Within PBEsol, AcPdIn [P-62m, #189] is found to have an atomic volume of 24.9 Å³ per atom.